First-principles data

Crystal & Symmetry & System & Functional & Result & lab value \\
\hline
BaCu$_2$HfSe$_4$ & No. 23 & - & PET-OMAD-S (machine-learned potential) & lowest zone-center optical phonon frequency (negative if imaginary) -42.37 1/cm & - \\
CaSc$_2$Ni$_3$ & No. 123 & - & DFT-PBEsol & cell volume per atom 16 Å^3/atom & - \\
MgPtZn & Pm & - & vdW-DF2 & ΔH$_f$ -0.6 eV per atom & - \\
GaB2P2Sb & P3m1 & - & revTPSS & ΔH$_f$ 0.1 eV per atom & - \\
Ta$_2$Ti$_2$GeSi & No. 99 & - & DFT-HSE06 & ΔH$_f$ -0.6 eV per atom & - \\
In$_4$GaAs$_3$Sb$_2$ & No. 8 & - & HISS+SOC & theoretical E$_g$ 0.2 eV & - \\
Au$_2$HgSiS$_3$Te & No. 8 & biaxially strained by +1.5% in the (001) plane & DFT-PBEsol & cell volume per atom 24 Å^3/atom & - \\
NbNi$_3$ & No. 221 & - & AM05 & ΔH$_f$ -0.1 eV per atom & NbNi3 (δ): formation enthalpy -130 kJ/mol \\
Mg$_3$Pd$_6$Ag$_2$Au & No. 12 & biaxially strained by +1.6% in the (001) plane & DFT-HSE06 & cell volume per atom 16 Å^3/atom & - \\
YHfAs & No. 129 & - & DFT-r2SCAN & cell volume per atom 22 Å^3/atom & - \\
AgBC$_4$N$_4$ & No. 215 & +0.75% uniaxial strain parallel to [111] & PET-MAD-S 1.6+D3(BJ) (machine-learned potential) & cell volume per atom 19 Å^3/atom & - \\
CaHN & No. 62 & - & DFT-PBEsol & ΔH$_f$ -0.9 eV per atom & - \\
SO3 & Pnna & - & DSH & theoretical E$_g$ 5.8 eV & - \\
Pb$_2$TiNbO$_6$ & No. 123 & - & LDA+SOC & theoretical E$_g$ 0.0 eV & - \\
Rb$_6$OTe$_2$ & No. 164 & - & r2SCAN+D3(BJ)-ATM & ΔH$_f$ -1.2 eV per atom & - \\
PbHgSn2Se4 & Pmmm & - & DFT (LDA) & cell volume per atom 25 Å^3/atom & - \\